DFT results

Task: estimate the PBE0-D3(BJ) result for the gas-phase reaction Ba(tfac)2 → Ba(tfac) + tfac (tfac: trifluoroacetylacetonato).
Answer: shortest Ba–O bond distance to the departing ligand in the reactant 2.535 Å, r_max(Ba–O), leaving ligand, reactant 2.554 Å, total WMBO to the leaving ligand 0.24, q_Bader(leaving ligand) in the reactant -0.86 e and vertical bond dissociation energy, electronic energy only 543 kJ/mol